Simulation summary

Formula; Space group; Theory; Surface energy σ [J m-2]
Y₁₁AgNb₃ReO₂₈(1 2 2̄); P1; r2SCAN meta-GGA; 0.86